Computed values

Within r²SCAN ΔSCF on r²SCAN+rVV10 geometries, a C atom (in CO2; bonded to 2 O, and to O of the surface) of reacted CO2 (inserted into a surface Si-O bond) on OH-terminated amorphous SiO₂ (4.1 OH nm⁻²) (coverage 0.69 per nm²) (remark: not checked against measurements; one small patch, and a learned potential made the glass; the surface is metastable, as it has a lower form; other products may be lower; less sure, as electrons probably drifted into a level that the hole pulls down) is found to have a C 1s XPS peak shift in binding energy, referenced to C with 2 bonded O neighbours in CO₂ vapour of -0.90 eV and a final-state relaxation contribution to the C 1s chemical shift from carbon bonded to 2 oxygen atoms in the free CO₂ molecule of -2.15 eV.
the gas-phase protolysis Pt(acac)2 + HCOOH → Pt(HCOO)(acac) + Hacac (Hacac: acetylacetone (enol), acac: acetylacetonate) was studied in ωB97X-D3(BJ), where its S(products) − S(reactants) at 298 K and 1 bar equals 21.5 J/(mol K) and its zero-point energy correction to the reaction enthalpy equals -0.5 kJ/mol.